Simulation summary

Q: What does DFT (LDA) give for a sheet of HfSnS2Se2 [P2/m] (1 layer)?
A: The work function is 6.09 eV.

Task: estimate the MACE-MPA-0 (machine-learned potential) result for cubic SrCaHfGeO<sub>6</sub> [No. 216].
Answer: volume 12.4 Å³/atom

Task: estimate the DFT-PBEsol result for a (100) slab of monoclinic magnesium metasilicate (MgSiO<sub>3</sub>) [No. 12] (5.2 Å thick layer).
Answer: electron affinity 3.45 eV

Task: estimate the DFT-PBE result for a slab model of the (111) surface of Ni<sub>3</sub>Pd (≈8 Å thick, Ni → Cu substitution at the outermost Ni sites).
Answer: calculated band gap 0.00 eV

Q: What does PET-OMat-S (machine-learned potential) give for orthorhombic HfTiSi<sub>4</sub> [No. 22]?
A: The volume is 15.3 Å³/atom.

Q: What does DFT-PBEsol give for Hf substituting for Mo in Mo [Im-3m] (1 in 32)?
A: The density of states within about 0.4 eV of the Fermi level is 0.637 states/eV per atom.

Q: What does DFT-PBE give for a neutral hydrogen interstitial (H<sub>i</sub>) in orthorhombic Zr<sub>3</sub>TiN<sub>4</sub> [No. 47] (32-atom supercell)?
A: The density of states within about 0.4 eV of the Fermi level is 0.362 states/eV per atom.

Task: estimate the DFT-PBE result for monoclinic InAlO<sub>3</sub> [No. 12].
Answer: electron effective mass 0.29 m_e